According to rev-vdW-DF2, AlH(CH<sub>3</sub>)<sub>2</sub> on Al/Co-terminated CoAl(110) in the presence of preadsorbed CH<sub>3</sub> (6.6 × 10¹⁴ cm⁻²) (lateral cell area: 0.91 nm²) (remark: the layer rearranges into a higher form than its reference, and a lower one may exist) has a minimum bond length from adsorbed-species aluminum to surface cobalt of 2.51 Å, a shortest bond from adsorbate Al to surface Al of 2.92 Å, a minimum bond length from adsorbed-species hydrogen to surface cobalt of 1.53 Å, a length of the Al–C bond in the adsorbed state of 2.00 Å and a length of the Al–H bond in the adsorbed state of 1.87 Å.